Computed values

Ar atom migration along the coincidence-matched Rh(111)/TiN(111) heterointerface with Ti-terminated TiN, lattices matched 16:13 by surface cells, in-plane rotation 13.9°, TiN lattice strained to fit by -0.4% and -0.4%; PBEsol (remark: the same calculation in r2SCAN missed its lab check; an idealized interface); migration barrier of the pair of substitutional Ar and a vacancy on Rh sites (along [-101]): 2.39 eV; migration barrier of the pair of substitutional Ar and a vacancy on Rh sites (along [1-21]): 2.39 eV